DFT results

| Crystal | Symmetry | Method | Result |
|---|---|---|---|
| GeS2 | Ibam | r²SCAN+rVV10 | 4s orbital population per Ge atom (occupied states) 1.2; band center ε_4s − E_VBM of occupied Ge states -9.53 eV; 4p orbital population per Ge atom (occupied states) 2.1; 3p orbital population per S atom (occupied states) 4.5; band center ε_3p − E_VBM of occupied S states -2.12 eV |
| Ba2BiScO5 | #36 | r²SCAN | electron DOS effective mass 2.0 m_0; effective density of states in the conduction band at room temperature 7.3e+19 cm⁻³; energy difference between the first and second conduction bands 0.00 eV; effective mass of holes 6.9 m_0; effective hole mass for density of states calculations 11 m_0; valence-band effective DOS at room temperature 9.7e+20 cm⁻³ |